Calculated properties

Q: What does LDA give for Ga2Al3As3Sb2 [I-4m2] (remark: doubtful: it includes the strain energy of another functional's geometry)?
A: The formation energy is -0.26 eV/atom.

Q: What does MS-PBEl give for Ag₃Cu₂ [P4mm] (remark: doubtful: it includes the strain energy of another functional's geometry)?
A: The formation energy is 0.06 eV/atom.

Task: estimate the r2SCAN result for Hf₃ZnO [Cmcm].
Answer: formation energy -1.23 eV/atom

Q: What does PET-OMat-S (machine-learned potential) give for Sc₇Ge₂Te₂ [Imm2]?
A: The formation energy is -0.82 eV/atom.

Q: What does HSE06 give for FeCo₇Ni₂ [P3m1]?
A: The formation energy is -0.07 eV/atom.

Q: What does LDA give for Mg₃Sn₅O₈ [Cmm2] (remark: doubtful: it includes the strain energy of another functional's geometry)?
A: The formation energy is -1.88 eV/atom.

Task: estimate the r²SCAN+rVV10 result for Sr2GeO4 [P21/c].
Answer: formation energy -2.81 eV/atom

Q: What does MACE-MPA-0 (machine-learned potential) give for Sb₂AsSe₂ [C2/m] (remark: doubtful: it includes the strain energy of another functional's geometry)?
A: The formation energy is -0.15 eV/atom.

Task: estimate the PBEsol result for Sc₄Cu₃AgO₈ [R-3m].
Answer: formation energy -2.39 eV/atom

Q: What does MACE-MPA-0 (machine-learned potential) give for AgAu3Hg2O8 [P-1]?
A: The formation energy is -0.28 eV/atom.

Q: What does PBEsol give for SrCaAu₃Ag [C2]?
A: The formation energy is -0.57 eV/atom.

Task: estimate the LDA result for Zn₈S₅Te₃ [Cm] (remark: doubtful: it includes the strain energy of another functional's geometry).
Answer: formation energy -0.64 eV/atom